| compound | symmetry | method | result |
|---|---|---|---|
| CsHg2UI6 | R-3 | r2SCAN+U | ⟨q_Bader⟩(Cs) 0.85 e; ⟨q_Bader⟩(Hg) -0.01 e; ⟨q_Bader⟩(U) 2.02 e; ⟨q_Bader⟩(I) -0.47 e |
| Ti₅AgGa₃ | P6₃/mcm | r2SCAN meta-GGA | ⟨q_Bader⟩(Ti) 0.96 e; ⟨q_Bader⟩(Ag) -0.56 e; ⟨q_Bader⟩(Ga) -1.41 e |
| CaZnO₂ | P3₁21 | r2SCAN meta-GGA | ⟨q_Bader⟩(Ca) 1.57 e; ⟨q_Bader⟩(Zn) 1.21 e; ⟨q_Bader⟩(O) -1.39 e |
| BaPt₃AuGa | P-6m2 | r2SCAN meta-GGA | ⟨q_Bader⟩(Ba) 1.37 e; ⟨q_Bader⟩(Pt) -0.57 e; ⟨q_Bader⟩(Au) -0.30 e; ⟨q_Bader⟩(Ga) 0.64 e |
| HfNbIn2 | P4/mmm | r2SCAN meta-GGA | ⟨q_Bader⟩(Hf) 1.04 e; ⟨q_Bader⟩(Nb) 0.18 e; ⟨q_Bader⟩(In) -0.61 e |
| Y₁₀Si₁₇ | Imm2 | r2SCAN meta-GGA | ⟨q_Bader⟩(Y) 1.59 e; ⟨q_Bader⟩(Si) -0.93 e |
| LaPdAlSi₂ | I-4m2 | r2SCAN meta-GGA | ⟨q_Bader⟩(La) 1.44 e; ⟨q_Bader⟩(Pd) -0.94 e; ⟨q_Bader⟩(Al) 1.76 e; ⟨q_Bader⟩(Si) -1.13 e |
| CsNaTiF₆ | Pbcm | r2SCAN meta-GGA | ⟨q_Bader⟩(Cs) 0.95 e; ⟨q_Bader⟩(Na) 0.91 e; ⟨q_Bader⟩(Ti) 2.55 e; ⟨q_Bader⟩(F) -0.73 e |
| Ba₃PdIn₂ | C2/c | r2SCAN meta-GGA | ⟨q_Bader⟩(Ba) 1.11 e; ⟨q_Bader⟩(Pd) -1.31 e; ⟨q_Bader⟩(In) -1.01 e |
| C24H22K2O12P4 | P-1 | r2SCAN+rVV10 | ⟨q_Bader⟩(K) 0.89 e; ⟨q_Bader⟩(H) 0.23 e; ⟨q_Bader⟩(C) -0.15 e; ⟨q_Bader⟩(P) 3.68 e; ⟨q_Bader⟩(O) -1.51 e |
| AgWCl₆ | P-1 | r2SCAN+U+rVV10 | ⟨q_Bader⟩(Ag) 0.69 e; ⟨q_Bader⟩(W) 2.35 e; ⟨q_Bader⟩(Cl) -0.51 e |
| NiAs-type CoSb | P63/mmc | r2SCAN meta-GGA | ⟨q_Bader⟩(Co) -0.16 e; ⟨q_Bader⟩(Sb) 0.16 e |
| La₁₄ScSn | P4/mmm | r2SCAN meta-GGA | ⟨q_Bader⟩(La) 0.12 e; ⟨q_Bader⟩(Sc) 0.18 e; ⟨q_Bader⟩(Sn) -1.81 e |
| SrAu₂Ga | R-3m | r2SCAN meta-GGA | ⟨q_Bader⟩(Sr) 1.47 e; ⟨q_Bader⟩(Au) -0.94 e; ⟨q_Bader⟩(Ga) 0.42 e |
| TiPd₆Cu₂ | C2/m | r2SCAN meta-GGA | ⟨q_Bader⟩(Ti) 1.59 e; ⟨q_Bader⟩(Pd) -0.31 e; ⟨q_Bader⟩(Cu) 0.13 e |
| CaSn₅Te₆ | C2/m | r2SCAN+rVV10 | ⟨q_Bader⟩(Ca) 1.44 e; ⟨q_Bader⟩(Sn) 0.71 e; ⟨q_Bader⟩(Te) -0.84 e |
| Y₆Rh₂N | P2₁/c | r2SCAN meta-GGA | ⟨q_Bader⟩(Y) 1.39 e; ⟨q_Bader⟩(Rh) -2.94 e; ⟨q_Bader⟩(N) -2.03 e |
| strontium zinc silicate | P-42₁m | r2SCAN meta-GGA | ⟨q_Bader⟩(Sr) 1.67 e; ⟨q_Bader⟩(Zn) 1.35 e; ⟨q_Bader⟩(Si) 3.30 e; ⟨q_Bader⟩(O) -1.61 e |
| CeCd₂I₈ | C2/m | r2SCAN+rVV10 | ⟨q_Bader⟩(Ce) 1.86 e; ⟨q_Bader⟩(Cd) 0.80 e; ⟨q_Bader⟩(I) -0.43 e |
| cesium sodium gadolinium chloride | Fm-3m | r2SCAN+rVV10 | ⟨q_Bader⟩(Cs) 0.89 e; ⟨q_Bader⟩(Na) 0.88 e; ⟨q_Bader⟩(Gd) 2.09 e; ⟨q_Bader⟩(Cl) -0.79 e |
| NH₄PO₂N₂H₄ | P2₁/c | r2SCAN+rVV10 | ⟨q_Bader⟩(P) 3.77 e; ⟨q_Bader⟩(O) -1.55 e; ⟨q_Bader⟩(N) -1.50 e; ⟨q_Bader⟩(H) 0.48 e |
| Ca2Al2O5 | Ima2 | r2SCAN meta-GGA | ⟨q_Bader⟩(Ca) 1.58 e; ⟨q_Bader⟩(Al) 2.57 e; ⟨q_Bader⟩(O) -1.66 e |
| double half-Heusler Ti₂FeNiSb₂ | - | r2SCAN meta-GGA | ⟨q_Bader⟩(Ti) 1.35 e; ⟨q_Bader⟩(Fe) -0.84 e; ⟨q_Bader⟩(Ni) -0.91 e; ⟨q_Bader⟩(Sb) -0.47 e |
| Mg₄Pd | I4₁/a | r2SCAN meta-GGA | ⟨q_Bader⟩(Pd) -3.79 e |